compound; space group; system; expt.; functional; remark; calculated E_gap [eV]
tetragonal TaO₂H; P4/mmm, #123; -; -; HSE06@PBE; -; 2.79
orthorhombic GeZnO₂; Cmmm, #65; -; -; HSE06@PBE; -; 1.44
monoclinic NbTi₃Si₃Ge; Pm, #6; -; -; r²SCAN+SOC; -; 0.00
rhombohedral Li₂NbOsO₆; R3, #146; -; -; WC; -; 0.00
orthorhombic SrFeOS; Pmmm, #47; -; -; GGA-PBE; -; 0.00
InGaAs2; P3m1; -1.5% biaxial strain in the (0001) plane, other dimensions held; unstrained Ga0.5In0.5As (alloy, F-43m): band gap = 0.81 eV; GGA-PBE; -; 0.00
orthorhombic CoCu₃; Cmmm, #65; -; -; GGA-PBE; -; 0.00
W₂MoS₃Se₃; -; sheet, +3% equibiaxial in-plane strain; -; GGA-PBEsol; -; 1.01
rhombohedral CaGa₂GeO₆; R3̄, #148; at a pressure of 3 GPa; -; GGA-PBEsol; -; 3.77
monoclinic Ga₂AlBAs₄; Pm, #6; -; -; GGA-PBE; doubtful: the gap is so narrow that the bands may be crossed or inverted; 0.11
Y2GeSnO7; Cm; -2.25% biaxial strain in the (010) plane; -; optB88-vdW; -; 3.35
tetragonal Ca₂CdSnCl₈; P4mm, #99; -; -; PBE0@PBE; -; 3.71